DFT results

SiH2(NEt2)2 adsorbed on bare Cu(111), molecular adsorbate, areal density 0.67 nm⁻²; rev-vdW-DF2; shortest bond from adsorbate Si to surface Cu: 2.38 Å